DFT results

Within r2SCAN+rVV10, CsTi3GaSb4 (P6/mmm) (remark: the magnetic order is undecided) is found to have a maximum on-site magnetic moment of 0.53 μ_B, a magnetization of 0.09 T, a magnitude of the spin polarization at the Fermi level of 13 % and a ferromagnetic stabilization energy relative to the lowest competing magnetic order of 0.0 meV per magnetic atom.